A C atom (in C6H16NSi; bonded to 3 H and C; one of 4 alike) of reacted SiH3(NiPr2) (split into C6H16NSi (on O) and H (on Si)) on dehydrated amorphous SiO2 surface exposing strained silicon atoms and bearing 1.4 free OH groups per square nanometer (at a coverage of 0.69/nm²) was studied in HSE06 ΔSCF on r2SCAN+rVV10 geometries (remark: not checked against measurements; one small patch, and a learned potential made the glass; the surface is metastable, as it has a lower form; other products may be lower), where its core-level C 1s binding-energy shift (relative to C bonded to 3 H and C in gaseous SiH3(NiPr2)) equals -0.24 eV.

Within DD-PBE0 on HSE06 geometries, interstitial H paired with N replacing O (H_{i}–N_{O}) in polar orthorhombic HfO2 (Pca21, no. 29) (charge +1, spin 1/2, on the O site with 3 Hf at a mean 2.10 Å, about C1 symmetry, nucleus: Hf with 6 O at 2.05 to 2.20 Å, 1 N at 2.13 Å and 1 H at 2.56 Å, 2.13 Å from the atom with the most spin) (remark: this charge is never the stable one; the electron may be partly the host's own) is found to have a net spin on the atom (in its Voronoi cell) of -0.006 electrons.

Within DFT-r2SCAN, a Zn atom (neighbours O at 1.96, 1.99 and 1.99 Å; H at 1.65 Å; nearest metal Zn at 2.81 Å; 1.65 Å from the defect) at an O vacancy holding two H (charge +2; as one H on metal and a hydroxyl; the missing O was bonded to 1 Ga and 3 Zn; nearest metals Zn at 1.9 Å, Zn at 2.0 Å, Zn at 2.3 Å, Ga at 3.1 Å and Zn at 3.4 Å) in amorphous In-Ga-Zn-O (In:Ga:Zn = 2:1:3) (remark: such values missed their lab check; a learned potential made the glass; the sign means little, as η is near 1) is found to have a quadrupole coupling C_Q of ⁶⁷Zn of -9.4 MHz and a field-gradient asymmetry η of 0.98.

SiH2I2 on the PF3-modified CoSi2(111) slab (silicon termination, initial PF3 surface density 1.8 per nm²) (lateral cell area: 1.12 nm²) was studied in r2SCAN+rVV10//rev-vdW-DF2 (remark: the same calculation in rev-vdW-DF2 missed its lab check on clean surfaces), where its adsorption energy (negative if bound) equals -0.65 eV and its change in adsorption energy from the clean surface (positive if weaker) equals -0.12 eV.

Within DD-r2SCAN, Zr on C's site in C (Fd-3m) (in its lowest form at each charge) is found to have a lowest principal value of the elastic dipole (positive if it expands the crystal) (charge 0) of 23.3 eV, a middle principal value of the elastic dipole (positive if it expands the crystal) (charge 0) of 59.0 eV and a highest principal value of the elastic dipole (positive if it expands the crystal) (charge 0) of 59.0 eV.

a Si dangling bond (backed by three O) with B in place of the Si near the interface of SiO2 on Si(001) (model 2) (distance from interface 1 into the amorphous SiO2: 2.6 Å) was studied in DFT-HSE06 (remark: one site in one model; shallow levels aren't counted), where its stable charge across the gap of Si equals 0.00 e.

Cd diffusion via vacancies in Re (P63/mmc, no. 194) (substituting for Re, as a complex with a vacant Re site) was studied in DFT-r2SCAN, where its Bader charge of Cd (at the transition state) equals 0.08 e, its magnetic moment of Cd (at the transition state) equals 0 μB, its relaxation volume (at the transition state) equals 0.1 Å³ and its shortest Cd-Re distance (at the transition state) equals 2.77 Å.

The reaction O(surface) + Br2(g) → 2 Br(surface) + 1/2 O2(g) on initially bare monoclinic WO3(001), after replacing 3.7 O per nm² by 2 Br each (1.08 nm² cell) was studied in HSE06//r2SCAN+rVV10 (remark: not checked against measurements), where its mean reaction energy (from zero up to this coverage) equals 1.24 eV.

A C atom (in C4H10AlO; bonded to 3 H and Al) of the adsorbed product of the step O-H* + AlMe2(OiPr) → O-AlMe(OiPr)* + CH4 on chlorinated α-Al2O3(0001), with 5.1 terminal Cl and 5.1 bridging OH per nm² (coverage 0.73 per nm²) was studied in r2SCAN+rVV10 (remark: the product may have lower forms), where its bond length C-H equals 1.09 Å, its bond length C-Al equals 1.94 Å and its height above the adsorbate-free surface's top heavy atom equals 0.3 Å.

Within a mean-field microkinetic model on rev-vdW-DF2 (worse than guessing on published processes), Ir growth on Ir(100) by thermal ALD with alternating pulses of Ir(C2H4)2(acac) and H2O (doses: 10 Pa for 2 s then 100 Pa for 10 s, with 5 s purges, acac: acetylacetonate) (remark: this model missed its lab check; the precursor already loosens a ligand as it lands; the model has no sink for the precursor's carbon, so any that stays limits growth; no sign that the precursor is stable; rests on which adsorbates are assumed to crowd each other; the precursor may go on decomposing, so the real window may end far lower; the film may be impure) is found to have a highest temperature of the ALD window (scanned from 50 to 400 °C) of 400 °C.

Within r2SCAN+rVV10, polar orthorhombic (Pca21) HfO2 with Lu on 6.25% of the cation sites and compensating vacancies on 1.56% of the O sites ((111) layer under equibiaxial strain of 0%, one Hf30Lu2O63 special quasi-random cell, domain-wall-free switching through Pbcm with oxygen displaced across the cation layers) is found to have a mean travel of the anions relative to the cations of 0.701 Å and an effective charge of an anion over its travel of -2.03 e.

Within ωB97M-V//r2SCAN+rVV10, the ligand transfer F* + SiCl(CH3)3 → Cl* + SiF(CH3)3, which hands Cl to a top Al atom (originally bonded to 4 F and 2 O) on amorphous AlOF (1.39 nm² cell) (remark: r2SCAN+rVV10 missed its lab check on barriers; one site of one small amorphous model; the starting site has a lower form) is found to have an activation barrier (from the adsorbed state) of 1.04 eV, a transition-state energy (relative to the separated reactants) of 0.34 eV and a reverse barrier (from the adsorbed products) of 1.73 eV.